DFT results

- ordered Hf₀.₈₇₅Zr₀.₁₂₅O₂ in P-1, No. 2: evGW0 calculated band gap 6.29 eV
- ScPtP in P-6m2, (11-22) surface: r2SCAN surface energy γ 1.25 J m-2
- Cu₂SnSeS₂ (001) surface in Cmc2₁, No. 36: r2SCAN surface energy γ 0.32 J m-2
- ordered W₀.₅Mo₀.₅O₃ in Amm2, No. 38, Ta dopant on a Mo site (Ta_Mo): r2SCAN, against HSE06's band edges E_C − E_D 1.65 eV, acceptor transition level relative to the valence band maximum 1.08 eV, depth of the deepest CTL from the closest band edge 1.08 eV
- Mg4Rh7As6 in Im-3m: r2SCAN elastic shear modulus 70 GPa, Young's modulus E 182 GPa
- Ag₂HgSiTe₂Se₂ in C2, No. 5, Al dopant on a Si site (Al_Si): a hydrogen-like model (on r2SCAN+rVV10's band mass) (remark: a hydrogen-like estimate) acceptor transition level relative to the valence band maximum 0.03 eV, depth of the deepest CTL from the closest band edge 0.03 eV
- NaHoHf₂O₆ in Imm2, No. 44: HSE06 (remark: 4f levels left out) calculated band gap 6.01 eV
- Au₃Sn (101) surface in I4/mmm, No. 139: r2SCAN (remark: perhaps lowered by a distortion) surface energy γ 0.54 J m-2
- FeAl₂O₄ (iron aluminate) in Fd-3m, No. 227, (100) facet: RPBE E_ads of COOH (RPBE) -1.32 eV, E_ads of HCOO (RPBE) -2.50 eV, DFT-RPBE adsorption energy of COOH relative to that of HCOO 1.172 eV
- CoTe₇S₇O₂₉(SO₃) in P1, No. 1: r2SCAN ρ 3.97 g/cm^3, decomposition energy (negative if stable) 144 meV/atom, E_coh per atom 3.85 eV per atom
- Zn₂₆BeO₂₇ in F-43m, No. 216: HSE06 V/N 11.7 Å^3/atom
- BaO₃ in Aea2, No. 41: DD-r2SCANH with spin-orbit coupling energy by which the lowest direct gap exceeds the band gap with the DD-r2SCANH functional 0.00 eV
- Rb₃SrNb₄(PO₄)₈ in C2/m, No. 12: HSE06 V/N 15.9 Å^3/atom
- Pd₄AlSi in Pnma, No. 62: r2SCAN elastic shear modulus 46 GPa, Young's modulus E 127 GPa
- BaTa₂V₂O₁₁ in R-3m, No. 166: r2SCAN+U ΔH_f -2.96 eV per atom
- LuCo3NiB in P6/mmm: r2SCAN+rVV10 ΔH_f -0.26 eV per atom